First-principles data

crystal, space group, system, functional, remark, result
LaRuAsO, P4/nmm, "zirconium on the lanthanum site, with 25% zirconium", r²SCAN, -, "lattice parameter along the a axis 4.102 Å; unit-cell parameter c 8.175 Å; ⟨d_NN⟩ (dopant site, 4-fold coordination) 2.092 Å; ΔV/V (per-atom volumes) -5.653 %"
SrHN(1 1 0) surface, I4mm, 10.6-Å-thick slab, HLE17, -, electron affinity 1.4 eV
Y4BSe3, Cmmm, -, r2SCAN+SOC, -, cell volume per atom 23 Å3/atom
Ir2ZnGa, Fm-3m, "In substituting for Ga, 1 in 8", GGA-PBEsol, -, energy of substitution 1.1 eV
L12 TiPd3, Pm-3m, "(311) surface, 7.0 Å film", r²SCAN, -, γ_surf 2.0 J/m2
Ba₅SSe₄(1 0 0) surface, Immm, 9.2-Å-thick slab, PBEsol+D3(BJ), -, calculated E_g 2.0 eV
Ba2NiF6, P-3m1, "(0001) surface, 9.0 Å film", LDA+U, doubtful: it includes the strain energy of another functional's geometry, γ_surf 0.7 J/m2
Fe₅Ge₃, P6₃/mcm, "aluminum on the iron site (8-fold site), 1 in every 20 substituted", PBEsol+DMFT, -, largest long-lived d-shell local moment in the paramagnetic state 1.815 μB; maximum instantaneous local moment of a d shell 2.350 μB
Sc₂PAs, P4/mmm, "neutral arsenic on the phosphorus site, cell size N_atoms = 32", r²SCAN, -, average outward movement of the atoms coordinating the defect site 0.035 Å; maximum change in position of a host atom 0.035 Å
Sc₄IrZn₃, P4/mmm, "neutral vacant iridium site, cell size N_atoms = 32", MS-B86bl, -, N(E) within ~0.4 eV of E_F 0.612 states/eV per atom
rocksalt CdS, Fm3̄m, "vanadium on the cadmium site, with 3.7% vanadium", HSE, -, cell spin magnetic moment 3 μB; largest atomic spin magnetic moment 2.661 μB
Fe3Pt4PdNi4, Pm, "neutral Ni-on-Fe antisite (next to 5 Ni and 7 Pt), 24-atom cell", HSE, -, N(E) within ~0.4 eV of E_F 0.281 states/eV per atom; spin polarisation in the vicinity of the Fermi level -28.04 %; cell spin magnetic moment 30.31 μB; largest atomic spin magnetic moment 3.691 μB
Y₂TaPt₉, P4/mmm, "neutral tantalum on the platinum site (site 4 of 4), pure-element reservoirs, 24-atom supercell", HSE, doubtful: it includes the strain energy of another functional's geometry, formation energy 1.7 eV
Ba₄P₂S, I4₁/amd, "nitrogen on the phosphorus site, 1 in every 8 substituted", MS-B86bl, doubtful: it includes the strain energy of another functional's geometry, energy of substitution 2.3 eV
Ti₂TaGe₆, C222, -, HISS, -, N(E) within ~0.2 eV of E_F 0.252 states/eV per atom
Sc₄PtCu₂Al, R3̄m, -, PET-MAD-S 1.6 (machine-learned potential), -, softest optical mode frequency at q = 0 (negative if unstable) 60.80 cm-1
CoP₂O₇, C2, "nitrogen on the oxygen site (site 1 of 4), 1 in every 21 substituted", r²SCAN, doubtful, cell spin magnetic moment 2 μB; largest atomic spin magnetic moment 0.715 μB
FrICl₂(101̄0) surface, R3̄m, 10.9-Å-thick slab, SG4, -, calculated E_g 2.3 eV
Cr₂Se₃, P3̄1c, "zinc on the chromium site (site 2 of 3), 1 in every 16 substituted", r²SCAN, -, N(E) within ~0.4 eV of E_F 0.223 states/eV per atom; cell spin magnetic moment 44.05 μB; largest atomic spin magnetic moment 3.151 μB
Pb₃Sn₂HgTe₆, Pm, "arsenic on the tellurium site (next to 5 Pb and 1 Sn), 1 in every 12 substituted", r²SCAN, -, "b-axis length 4.465 Å; ⟨d_NN⟩ (dopant site, 6-fold coordination) 3.044 Å; ΔV/V (per-atom volumes) -2.214 %"
PtSn2, P21/c, "(010) surface, 13.1 Å film", HSE, -, N(E) within ~0.2 eV of E_F 0.324 states/eV per atom
BiNbO₄(0 1 0) surface, C2/c, 5.6-Å-thick slab, r2SCAN+D3(BJ)-ATM, -, ionization potential (IP) 7.8 eV
Ti₈Ta(1 1 0) surface, I4/mmm, 12.2-Å-thick slab, vdW-DF-C09, -, electron work function 3.4 eV
Al₃NiPt, P3m1, -, GAM, -, cell volume per atom 15 Å3/atom